We ran rev-vdW-DF2 on H* on Ir(111) with 5.8 pre-adsorbed CO* per nm² (1.03 nm² cell) (remark: this method missed its lab check on clean surfaces) and found that its reaction energy of formation from gaseous H$_2$ is -0.41 eV and its E$_{ads}$ − E$_{ads}$(clean surface), positive if weaker is 0.09 eV.
When ZrO$_2$:Y (6.25 cat%) in the monoclinic P21/c phase with compensating V_O on 1.56% of sites (clamped to the polar phase's (001) plane at +3% biaxial strain, in its own lowest orientation, one quasi-random Zr30Y2O63 cell) is calculated with r2SCAN+rVV10, the Z*(Y), mean is 3.92 e, the Z*(Zr), mean is 5.25 e and the Z*(O), mean is -2.62 e.
We ran r2SCAN+rVV10 on isolated H adatom on an unsupported GaSe monolayer (remark: the same atoms are lower as another defect; not checked against measurements) and found that its formation energy of the neutral defect relative to gas-phase H$_2$ is 1.96 eV.
When the gas-phase reaction CH3C(CH3)NCCH → CH3C(CH2)NCCH + H is calculated with PBE0-D3(BJ), the Δ$_r$H(298 K) is 343.6 kJ mol⁻¹ and the ΔrS at 298 K, 1 bar is 109 J/(mol K).
We ran transition-state theory on ωB97M(2)//PBE0-D3(BJ) on the gas-phase reaction Zr(NEt2)4 + NH3 → Zr(NH2)(NEt2)3 + HNEt2 (remark: not checked against measurements; the barrier from the reactants' complex may be much higher) and found that its log10 k$_{eff}$ (s⁻¹) per molecule at 100 Pa co-reactant pressure and 200 °C is -1.5, its log10 k$_{eff}$ (s⁻¹) per molecule at 100 Pa co-reactant pressure and 300 °C is -0.9 and its log10 k$_{eff}$ (s⁻¹) per molecule at 100 Pa co-reactant pressure and 400 °C is -0.5.
When the reaction Ru(acac)2* → Ru(CH3C(O)CC(CH3)O)(acac)* + H* on Ru/Si-terminated CsCl-type RuSi(110) (acac: acetylacetonate) is calculated with r2SCAN+rVV10//rev-vdW-DF2 (remark: this method puts whole depositions too far uphill), the ΔE$_r$ (each adsorbed species calculated separately) is 0.31 eV.
We ran DFT-r2SCAN on an In atom (bonded to 5 O; 2.64 Å from the defect) at interstitial H (charge +1; as a hydroxyl; nearest metals Zn at 2.3 Å, Zn at 2.4 Å, In at 2.6 Å, Zn at 2.7 Å and Ga at 2.9 Å) in low-density non-crystalline InGaZnO$_4$ (mass density 4.75 g/cm³) (remark: not checked against measurements; a learned potential made the glass; without the cell's charged background, about 0.2 eV higher per unit of positive charge; with the core hole its sign may differ) and found that its initial-state In 1s core-level shift (CLS) from the mean In binding energy in the defect-free film is 0.21 eV and its initial-state chemical shift of the In 1s XPS binding energy from the same atom's defect-free value is 0.54 eV.
We ran LC-ωPBE + transition-state theory with a kT/h prefactor on a Si dangling bond (backed by two Si and one Ge) near the interface of SiO2 on Si0.75Ge0.25(110) strained to Si (0.8 Å into the Si0.75Ge0.25 from interface 2, total charge 0, reaction: Si• + H2 → Si-H + H) (remark: one path at one site in one model; the released atom ends up bonded, not free; the same calculation in HSE06 missed its lab check) and found that its log10 of the forward rate constant (s⁻¹) from the ZPE-corrected barrier at 125 °C is -1.8, its log10 of the forward rate constant (s⁻¹) from the ZPE-corrected barrier at 400 °C is 4.5, its log10(k$_{rev}$/s⁻¹) with zero-point energy correction at 125 °C is 7.8 and its log10(k$_{rev}$/s⁻¹) with zero-point energy correction at 400 °C is 10.1.
When Al(CH$_3$CH(CH$_2$)CH$_3$)Cl$_2$ adsorbed at the (110) face of Al$_3$Ta with Al termination is calculated with detailed balance with unit sticking on RPBE//rev-vdW-DF2 (remark: the same calculation in rev-vdW-DF2 missed its lab check on binding energies), the log₁₀ of the desorption rate coefficient in s⁻¹ at 200 °C is 8.6, the log₁₀ of the desorption rate coefficient in s⁻¹ at 300 °C is 10.2 and the log₁₀ of the desorption rate coefficient in s⁻¹ at 400 °C is 11.3.
When the gas-phase DEA reaction e⁻ + HF → F⁻ + H is calculated with PBE0-D3(BJ)//ωB97X-D3(BJ) (remark: not checked against measurements), the thermochemical threshold at 0 K is 2.41 eV.
We ran r2SCAN + Boltzmann transport with a constant mean free path on ZrGe2 [Cmcm] (r2SCAN structure, axes c < a < b) (remark: this method missed its lab check; so anisotropic that a polycrystal's value can lie far from the mean) and found that its effective carrier density derived from the magnitude of the averaged Hall coefficient at 295 K is 0.272 ×10²² cm⁻³ and its Hall mobility at 295 K divided by the mean free path in nm is 9.16 cm² V⁻¹ s⁻¹.
When an Al atom (bonded to 4 O at 1.76 to 1.91 Å and 1 F at 2.02 Å; bonded to the added F; 2.0 Å into the amorphous Al2O3 from the interface) at an O vacancy with added F (charge +1; 0.3 Å into the amorphous Al2O3 from the interface) in a stack of amorphous SiO$_2$ with an amorphous Al$_2$O$_3$ overlayer is calculated with DFT-HSE06 (remark: one small model of the interface; includes a wider rearrangement of the stack), the aluminum partial atomic charge (IAO scheme, ground state) is 1.35 e.
When a $\mathrm{Pd_{Si}}$ center in diamond cubic Si (net spin 0 μB at charge 0 and 1 μB at charge -1) is calculated with HISS (remark: the spin is unsure; other motions may carry the capture; the carrier changes its orbital on the way; such barriers missed their lab check, and real ones can be far lower), the Marcus barrier for valence-band hole capture by the -1 charge state is 1.09 eV.
We ran r2SCAN-D4//PBE0-D3(BJ) on the gas-phase reaction cyclo[C(CH2CH3)(SiH3)CHCHCHCH] → cyclo[CH(CH2CH3)CHCHCHCH] + SiH2 (remark: the same calculation in ωB97M-V missed its lab check on main-group barriers; the saddle lies below the separated products) and found that its activation enthalpy at 298 K (one step) is 254.9 kJ mol⁻¹.
When the wet-chemical oxidation of the Si-Ge bond in SiGe (SiH$_2$(GeH$_3$)-GeH$_3$ cluster) by F⁻-containing aqueous H$_2$O$_2$ (3 further explicit waters, etchant at 1 mol/L, its parts already together, multistep oxidation) is calculated with ωB97M-V/C-PCM//B3LYP-D4 (remark: this method missed its lab check; ωB97M-V's barriers for Ge and SiGe are far above those from measured etch rates), the Gibbs free energy of activation ΔG‡ at 25 °C for the greatest climb from the reactants or any previously reached minimum is 96.7 kJ mol⁻¹ and the log10 of the Eyring rate constant per bond (s⁻¹) at 25 °C and 1 M preassociated etchant is -4.2.
We ran r2SCAN+rVV10 on Sc-substituted polar orthorhombic HfO$_2$ with Sc on 12.5% of cation sites and 3.12% of the O sites vacant to compensate it ((001) film at -2% biaxial strain, one quasi-random Hf28Sc4O62 cell, single domain, axis 1 the long one and 3 along the polarization as counted from fluorite) (remark: not checked against measurements) and found that its stress-form piezoelectric constant (e33) is -0.57 C/m², its stress-form piezoelectric constant (e31) is -0.27 C/m², its stress-form piezoelectric constant (e32) is -1.14 C/m², its stress-form piezoelectric constant (e15) is 0.14 C/m² and its stress-form piezoelectric constant (e24) is 0.65 C/m².
When a Zn atom (bonded to 4 O at 1.91 to 2.03 Å) in a-In-Zn-O (cation ratio In:Zn = 2:1) (defect-free, quenched sample 1) is calculated with LAK on r2SCAN geometries (remark: such values missed their lab check; a learned potential made the glass), the C_Q(⁶⁷Zn) is -21.7 MHz.
When half-Heusler LiInSn [F-43m] (r2SCAN structure) is calculated with HSE06 + Boltzmann transport with a constant mean free path (remark: the same calculation in r2SCAN missed its lab check; its Fermi surface is small, so slight doping could change this greatly), the effective carrier density derived from the magnitude of the averaged Hall coefficient at 295 K is 0.0297 ×10²² cm⁻³ and the Hall mobility at 295 K divided by the mean free path in nm is 4.14 cm² V⁻¹ s⁻¹.
When the gas-phase dissociation InMe2(dmae)⁻ (rearranged) → InMe2⁻ + dmae (dmae: 2-dimethylaminoethoxo) is calculated with ωB97M-V//ωB97X-D3(BJ) (remark: not checked against measurements; the ion is at best metastable; a dipole-bound anion wouldn't show in this basis), the energy of dissociation at 0 K is 2.70 eV.
When As-substituted Si$_3$Ge (P-4m2, 6.25% of Ge atoms replaced, dopant density 7.5×10²⁰ cm⁻³) (ordered alloy, periodic array of neutral dopants, at the undoped r2SCAN lattice, no spin-orbit coupling) is calculated with TASK on r2SCAN geometries (remark: not checked against measurements), the computed bandgap of the undoped material is 0.757 eV.
We ran r2SCAN with spin–orbit coupling on CuLuSi [P6$_3$/mmc] (r2SCAN structure) and found that its ⟨v$_F$⟩ is 5.16 ×10⁵ m/s.
We ran optB88-vdW//rev-vdW-DF2 on atomic Co adsorbed on Co/Si-terminated CoSi(100) precovered with 13.7 Si per nm² (1.17 nm² cell) (remark: the same calculation in rev-vdW-DF2 missed its lab check on clean surfaces) and found that its E$_f$ vs. bulk Co is -0.27 eV and its E$_{ads}$ − E$_{ads}$(clean surface), positive if weaker is -1.35 eV.
When layered hexagonal (held flat) Al0.67Sc0.33N with Ga on 16.7% of the cation sites (clamped to the wurtzite phase's (0001) plane at -3% biaxial strain, one quasi-random Al24Sc16Ga8N48 cell) is calculated with DFT-r2SCAN (remark: not checked against measurements), the cell length a is 3.174 Å and the c is 4.911 Å.
When the TS of the protolysis Ir(CH$_2$CHCH$_2$)(CO)$_3$(g) + HCl(g) → IrCl(CO)$_3$(g) + CH$_3$CHCH$_2$(g) (singlet path) is calculated with ωB97X-D3(BJ), the magnitude of ν$_{imag}$ is 977 cm⁻¹ and the Hirshfeld charge of the first reactant fragment is 0.09 e.